Simulation summary

We ran optB88-vdW on rev-vdW-DF2 geometries on an ordered monolayer of the carboxylic acid C13H26O2 (R-COOH → RCOO* + ½ H2, R = dodecyl) on bare (100)-oriented copper surface (Γ = 5.26 molecules nm⁻², 2/cell) (remark: this kind of calculation missed its lab check; such changes were mostly too negative; noisy by about 0.05 eV) and found that its WF shift vs. uncoated substrate is -0.73 eV.

When an ordered monolayer of the aminosilane C16H21NSi (O-H* + R-SiMe2(NMe2) → O-SiMe2R* + HNMe2, R = biphenyl-4-yl) on hydroxylated α-quartz SiO2(0001) (9.7 geminal silanols/nm²) (Γ = 1.95 molecules nm⁻², 2/cell) is calculated with rev-vdW-DF2 (remark: this kind of calculation missed its lab check; such changes were mostly too negative), the work function shift ΔΦ on coating (vacuum-level step, excluding band bending) is -0.79 eV.